DFT results

## Pt2NiAg in P4/mmm
DFT (PBEsol) results
energy of formation: 0.0 eV/atom

## barium tin germanide Ba2SnGe in Amm2
PBEsol+D3(BJ) results
remark: doubtful: it includes the strain energy of another functional's geometry
energy of formation: -0.7 eV/atom